Simulation summary

compound	case	functional	remark	result
(11-20) face of 4H-SiC terminated by hydrogen	neutral S atom on C's site, 1.07 nm² surface cell	rev-vdW-DF2//r2SCAN+rVV10	r2SCAN+rVV10 missed its lab check; the dopant has lost some of that site's bonds	fifth-to-first-layer segregation energy, negative if favourable -1.79 eV; segregation energy from the fifth atomic layer to the top atomic layer, with that site's H gone to the gas as ½ H2 (negative if favourable) -2.46 eV
clean (11-20) AlN	neutral Ca atom on Al's site, 1.07 nm² surface cell	RPBE//r2SCAN+rVV10	r2SCAN+rVV10 missed its lab check; includes a rearrangement of the surface	fifth-to-first-layer segregation energy, negative if favourable -3.08 eV; segregation energy from the fifth atomic layer to the second atomic layer (negative if favourable) -0.78 eV; segregation energy from the fifth atomic layer to the third atomic layer, negative if favourable -0.28 eV; segregation energy from the fifth atomic layer to the fourth atomic layer (negative if favourable) -0.11 eV